Computed values

Q: What does r²SCAN give for F7KYb2 (space group No. 65)?
A: The effective DOS Nv (T = 300 K) is 5e+20 cm^-3, the ΔE to next VB (same spin) is 0.00 eV and the magnitude of the VBM offset between spin channels is 1.01 eV.

Task: estimate the r2SCAN+rVV10 result for Br6K2U (space group No. 162).
Answer: effective DOS Nv (T = 300 K) 8.7e+20 cm^-3, ΔE to next VB (same spin) 0.00 eV and magnitude of the VBM offset between spin channels 1.57 eV

Task: estimate the r2SCAN+U result for CsF4Mn (space group No. 85).
Answer: effective DOS Nv (T = 300 K) 2.2e+20 cm^-3, ΔE to next VB (same spin) 0.39 eV and magnitude of the VBM offset between spin channels 2.30 eV

Q: What does r²SCAN give for EuMo2O8Tl (space group No. 126)?
A: The effective DOS Nv (T = 300 K) is 2.1e+20 cm^-3, the ΔE to next VB (same spin) is 0.00 eV and the magnitude of the VBM offset between spin channels is 0.11 eV.

Q: What does r2SCAN+U give for Ba8O22V7 (space group No. 12)?
A: The effective DOS Nv (T = 300 K) is 3.5e+20 cm^-3, the ΔE to next VB (same spin) is 0.00 eV and the magnitude of the VBM offset between spin channels is 2.21 eV.

Q: What does r2SCAN+U+rVV10 give for manganese dioxide (MnO2) (space group No. 166)?
A: The effective DOS Nv (T = 300 K) is 1.3e+21 cm^-3, the ΔE to next VB (same spin) is 0.00 eV and the magnitude of the VBM offset between spin channels is 0.17 eV.

Task: estimate the r2SCAN+rVV10 result for RbCuScCl6 (space group C2).
Answer: effective DOS Nv (T = 300 K) 1.3e+21 cm^-3, ΔE to next VB (same spin) 0.26 eV and magnitude of the VBM offset between spin channels 0.01 eV

Task: estimate the r2SCAN+U result for CuMnV4O12 (space group C2).
Answer: effective DOS Nv (T = 300 K) 1e+21 cm^-3, ΔE to next VB (same spin) 0.44 eV and magnitude of the VBM offset between spin channels 1.36 eV

Task: estimate the r2SCAN+U result for Sr2ScMoO6 (space group P21/c).
Answer: effective DOS Nv (T = 300 K) 2.4e+20 cm^-3, ΔE to next VB (same spin) 0.00 eV and magnitude of the VBM offset between spin channels 1.73 eV

Q: What does r²SCAN give for CaO6PuY (space group No. 163)?
A: The effective DOS Nv (T = 300 K) is 2.3e+20 cm^-3, the ΔE to next VB (same spin) is 0.10 eV and the magnitude of the VBM offset between spin channels is 0.12 eV.

Q: What does r²SCAN give for Cu6OF11 (space group P1)?
A: The effective DOS Nv (T = 300 K) is 6.1e+20 cm^-3, the ΔE to next VB (same spin) is 0.02 eV and the magnitude of the VBM offset between spin channels is 0.06 eV.

Q: What does r2SCAN+U give for CuMgMn4O8 (space group No. 1)?
A: The effective DOS Nv (T = 300 K) is 1.8e+20 cm^-3, the ΔE to next VB (same spin) is 0.24 eV and the magnitude of the VBM offset between spin channels is 0.22 eV.

Task: estimate the r2SCAN+U result for MnO12P3Ti2 (space group No. 167).
Answer: effective DOS Nv (T = 300 K) 2.5e+20 cm^-3, ΔE to next VB (same spin) 0.02 eV and magnitude of the VBM offset between spin channels 2.31 eV

Task: estimate the r2SCAN+U result for NbO4V (space group No. 88).
Answer: effective DOS Nv (T = 300 K) 1.6e+20 cm^-3, ΔE to next VB (same spin) 0.31 eV and magnitude of the VBM offset between spin channels 1.82 eV

Task: estimate the r2SCAN+U result for Ba2F8W (space group No. 12).
Answer: effective DOS Nv (T = 300 K) 9.4e+20 cm^-3, ΔE to next VB (same spin) 0.31 eV and magnitude of the VBM offset between spin channels 2.62 eV

Q: What does r²SCAN give for K3S10V5 (space group No. 1)?
A: The effective DOS Nv (T = 300 K) is 2.8e+20 cm^-3, the ΔE to next VB (same spin) is 0.03 eV and the magnitude of the VBM offset between spin channels is 0.39 eV.

Q: What does r2SCAN+rVV10 give for CsNpS5Sc (space group No. 63)?
A: The effective DOS Nv (T = 300 K) is 1.5e+19 cm^-3, the ΔE to next VB (same spin) is 0.25 eV and the magnitude of the VBM offset between spin channels is 0.66 eV.

Task: estimate the r2SCAN+U+rVV10 result for NaTlNiCl6 (space group P-31c).
Answer: effective DOS Nv (T = 300 K) 9.7e+20 cm^-3, ΔE to next VB (same spin) 0.00 eV and magnitude of the VBM offset between spin channels 0.11 eV

Q: What does r2SCAN+U give for F6Mn2Sr (space group No. 162)?
A: The effective DOS Nv (T = 300 K) is 6e+20 cm^-3 and the ΔE to next VB (same spin) is 0.00 eV.

Task: estimate the r2SCAN+U+rVV10 result for Rb3PbCr2Cl9 (space group C2).
Answer: effective DOS Nv (T = 300 K) 2.5e+19 cm^-3, ΔE to next VB (same spin) 0.39 eV and magnitude of the VBM offset between spin channels 2.09 eV

Q: What does r2SCAN+U+rVV10 give for Ca3MnBr2Cl6 (space group C2/m)?
A: The effective DOS Nv (T = 300 K) is 6.9e+20 cm^-3, the ΔE to next VB (same spin) is 0.14 eV and the magnitude of the VBM offset between spin channels is 0.47 eV.

Q: What does r²SCAN give for AmF7K2 (space group No. 15)?
A: The effective DOS Nv (T = 300 K) is 1.2e+21 cm^-3, the ΔE to next VB (same spin) is 0.00 eV and the magnitude of the VBM offset between spin channels is 0.24 eV.

Q: What does r²SCAN give for SrAgHg2F8 (space group I-4m2)?
A: The effective DOS Nv (T = 300 K) is 1.4e+21 cm^-3, the ΔE to next VB (same spin) is 0.00 eV and the magnitude of the VBM offset between spin channels is 0.28 eV.

Q: What does r2SCAN+rVV10 give for Cl9Li2NpRb3 (space group No. 164)?
A: The effective DOS Nv (T = 300 K) is 2.5e+20 cm^-3, the ΔE to next VB (same spin) is 0.00 eV and the magnitude of the VBM offset between spin channels is 0.17 eV.